DFT results

Zr₄Ti₃SnO₁₆ (Pmm2)
functional: MACE-MPA-0 (machine-learned potential)
remark: doubtful: the cell and its end members may not have kept one structure
ZrTiO₄–ZrSnO₄ mixing energy (Pmma endmembers as reference): 4.132 meV per atom